Simulation summary

HSE06 gives a Ge atom (bonded to 1 H at 1.54 Å, 1 O at 1.80 Å and 2 Ge at 2.41 to 2.42 Å; 0.7 Å into the Ge from the interface) in a stack of HfO2/Ge(001) interface (remark: one small model of the interface) a germanium partial atomic charge (IAO scheme, ground state) of 0.58 e.
PBE0-D3(BJ) gives gaseous Ta(NtBu)H3 a central-atom-to-ligand Ta-N distance of 1.732 Å, a central-atom-to-ligand Ta-H distance of 1.781 Å, an intrinsic atomic orbital partial charge on the central tantalum of 1.15 e and a Q_Bader of the central Ta of 2.23 e.
PBEsol ΔSCF on r2SCAN+rVV10 geometries gives a C atom (in C4H12NSi; bonded to 3 H and Si; C-Si 1.86 Å) of the adsorbed product of the step SiMe2(NMe2)2 → SiMe2(NMe2)* + NMe2* on clean α-Al2O3(0001) surface (adsorbate coverage of 0.73 per nm²) (remark: its lab check passed, but had no case like this; the product may have lower forms) a C 1s binding energy (referenced to the vacuum level of the adsorbate-free surface, calibrated to one measured line) of 289.12 eV.
r2SCAN with HSE06 band edges predicts that hafnium replacing lithium (HfLi) in ferroelectric lithium metatantalate [R3c, No. 161] (each chemical potential set to the energy per atom of the pure element) (remark: not checked against measurements) has a formation energy ΔEf with the Fermi level at the center of the bandgap of -4.68 eV and a favored charge state for the Fermi level at the gap center of 3 e.